First-principles data

r²SCAN predicts that Sbᵢ diffusion in Mo₃Si (molybdenum silicide) [Pm3̄n, cubic] has a Bader charge on Sb at the saddle point of -0.59 e, a transition-state antimony magnetic moment of 0 μB, a defect relaxation volume in the saddle-point configuration of 33.0 Å³, a closest Sb-Si contact in the saddle-point configuration of 2.41 angstrom and a closest Sb-Mo contact in the saddle-point configuration of 2.43 angstrom.